Computed values

Calculations on a (100)-oriented surface of RbO2F2 in C2/m (thickness t = 10.0 Å) with GGA-PBEsol yield a density of states within about 0.2 eV of the Fermi level of 0.562 states/eV per atom.